- 2D Si₂SSe (SnS prototype), top Si+S, bottom Si+Se, polar input structure, geometry optimized: PBEsol with spin-orbit coupling (remark: not checked against measurements; another form is lower than the polar one) valence band maximum relative to the vacuum above (at 0.74 of the way from Γ to X) -4.509 eV, conduction band minimum relative to the vacuum above (at 0.80 of the way from Γ to Y) -4.010 eV
- 6-layer stack of BN in Ab Ca Bc Ca Ab Bc stacking, stacking listed bottom to top, anions in uppercase: LDA (remark: not checked against measurements) valence band maximum relative to the vacuum above -5.739 eV, conduction band minimum relative to the vacuum above -1.805 eV
- a 4-layer stack of GaS in AbbA CaaC AbbA BaaB stacking, sites lettered from the bottom, anions in capitals: LDA (remark: not checked against measurements) valence band maximum relative to the vacuum above -5.815 eV, conduction band minimum relative to the vacuum above -4.209 eV
- bilayer of α-In2Se3-type Al2Se3 (fourfold side down) on α-In2Se3-type Al2Se3 (fourfold side up) in AcBbA CbBaC stacking, stacking listed bottom to top, anions in uppercase: rev-vdW-DF2 (remark: not checked against measurements) valence band maximum relative to the vacuum above -6.631 eV, conduction band minimum relative to the vacuum above -5.077 eV
- bilayer of WSiGeN4 (N-Si-N-W-N-Ge-N from the bottom) on MoSi2N4 in AbBcBbA BcCaCcB stacking, sites labeled bottom to top, uppercase for anions and lowercase for cations, strained to the same lattice parameter: optB86b-vdW (remark: not checked against measurements) valence band maximum relative to the vacuum above -5.779 eV, conduction band minimum relative to the vacuum above -4.295 eV
- an NbOI2-type monolayer of HfOF2, relaxed from a polar start: LDA (remark: not checked against measurements; it has no polar well) valence band maximum relative to the vacuum above -6.971 eV, conduction band minimum relative to the vacuum above -3.460 eV
- 3-layer stack of α-In2Se3-type Ga2Se3 (fourfold side down) in AbBcA BaAcB AbBcA stacking, stacking listed bottom to top, anions in uppercase: LDA (remark: not checked against measurements; rough, as the gap is nearly or fully closed) valence band maximum relative to the vacuum above -6.177 eV, conduction band minimum relative to the vacuum above -6.208 eV
- a bilayer of BiTeBr (Te-Bi-Br from the bottom) in AbC AcB stacking, sites lettered from the bottom, anions in capitals: LDA (remark: not checked against measurements) valence band maximum relative to the vacuum above -6.557 eV, conduction band minimum relative to the vacuum above -5.531 eV
- a bilayer of GaSe-type GaInTe2 (Te-Ga-In-Te from the bottom) in AbbA CaaC stacking, sites lettered from the bottom, anions in capitals: rev-vdW-DF2 with spin-orbit coupling (remark: not checked against measurements) valence band maximum relative to the vacuum above (at 0.12 of the way from Γ to K) -5.105 eV, share of the valence band maximum on layer 1 from the bottom 42 %, share of the valence band maximum on layer 2 from the bottom 58 %, conduction band minimum relative to the vacuum above (at Γ) -4.432 eV, share of the conduction band minimum on layer 1 from the bottom 52 %, share of the conduction band minimum on layer 2 from the bottom 48 %
- 5-layer MoSe₂ with AbA BcB AbA CaC AbA stacking, stacking listed bottom to top, anions in uppercase: LDA (remark: not checked against measurements) valence band maximum relative to the vacuum above -5.159 eV, conduction band minimum relative to the vacuum above -4.362 eV
- α-In₂Se₃-type Al₂SeTe₂ monolayer ordered Te-Al-Se-Al-Te upward, polar starting point (bottom metal in tetrahedra, top metal in octahedra), relaxed: PBEsol with spin-orbit coupling (remark: not checked against measurements) valence band maximum relative to the vacuum above (at Γ) -5.303 eV, conduction band minimum relative to the vacuum above (at 0.91 of the way from Γ to M) -4.561 eV
- a bilayer of GaSe-type GaInS2 (S-In-Ga-S from the bottom) on PtSe2 in AbC AbbA stacking, sites lettered from the bottom, anions in capitals, strained to a common lattice: HSE06 on r²SCAN+rVV10 geometries (remark: not checked against measurements) valence band maximum relative to the vacuum above (at Γ) -5.614 eV, share of the valence band maximum on layer 1 from the bottom 100 %, share of the valence band maximum on layer 2 from the bottom 0.00 %, conduction band minimum relative to the vacuum above (at Γ) -3.689 eV, share of the conduction band minimum on layer 1 from the bottom 3 %, share of the conduction band minimum on layer 2 from the bottom 97 %
- bilayer of H-MoSTe (S-Mo-Te from the bottom) on H-MoSTe (Te-Mo-S from the bottom) in AbA CbC stacking, stacking listed bottom to top, anions in uppercase: rev-vdW-DF2 (remark: not checked against measurements) valence band maximum relative to the vacuum above -3.785 eV, conduction band minimum relative to the vacuum above -3.616 eV
- 6-layer WSe₂ film with stacking AbA BcB AbA CaC BcB CaC, lettered from the bottom, stacking listed bottom to top, anions in uppercase: r²SCAN+rVV10 (remark: not checked against measurements) valence band maximum relative to the vacuum above (at Γ) -5.003 eV, share of the valence band maximum on layer 1 from the bottom 10 %, share of the valence band maximum on layer 2 from the bottom 40 %, share of the valence band maximum on layer 3 from the bottom 35 %, share of the valence band maximum on layer 4 from the bottom 13 %, share of the valence band maximum on layer 5 from the bottom 2 %
- bilayer of boron phosphide on WSSe (S-W-Se from the bottom) in AbA Bc stacking, sites labeled bottom to top, uppercase for anions and lowercase for cations, strained to the same lattice parameter: rev-vdW-DF2 (remark: not checked against measurements) valence band maximum relative to the vacuum above -5.254 eV, conduction band minimum relative to the vacuum above -4.436 eV
- ZrSSe on HfSe₂ with the S plane at the interface (S-Zr-Se upward), AbC BcA stacking, sites labeled bottom to top, uppercase for anions and lowercase for cations, strained to the same lattice parameter: optB86b-vdW (remark: not checked against measurements) valence band maximum relative to the vacuum above -5.675 eV, conduction band minimum relative to the vacuum above -5.413 eV
- SnSe₂/Al₂Se₃ heterobilayer with polar α-In₂Se₃-type Al₂Se₃, 1×1 top layer, 1×1 polar bottom layer strained to fit, its intrinsic dipole pointing to SnSe₂ above its fourfold side: rev-vdW-DF2 with spin-orbit coupling (remark: not checked against measurements; rough, as the gap is nearly or fully closed) valence band maximum relative to the vacuum above (at Γ) -5.430 eV, share of the valence band maximum on layer 1 from the bottom 100 %, share of the valence band maximum on layer 2 from the bottom 0.00 %, conduction band minimum relative to the vacuum above (at M) -5.426 eV, share of the conduction band minimum on layer 1 from the bottom 5 %, share of the conduction band minimum on layer 2 from the bottom 95 %
- bilayer of GaSe-type GaInSe2 (Se-Ga-In-Se from the bottom) in AbbA CbbC stacking, stacking listed bottom to top, anions in uppercase: LDA (remark: not checked against measurements) valence band maximum relative to the vacuum above -5.907 eV, conduction band minimum relative to the vacuum above -4.893 eV
- HfSSe stacked AbC AcB on a HfS₂ layer, its S side down and Se side up (S-Hf-Se), sites labeled bottom to top, uppercase for anions and lowercase for cations, strained to the same lattice parameter: optB86b-vdW (remark: not checked against measurements) valence band maximum relative to the vacuum above -5.784 eV, conduction band minimum relative to the vacuum above -5.239 eV